formula	space group	method	bulk modulus B [GPa]
ordered GaAs0.8Sb0.2	No. 166	PET-OMAD-S (machine-learned potential)	70
AlInSc2N4	No. 8	PET-OMAD-S+D3(BJ) (machine-learned potential)	204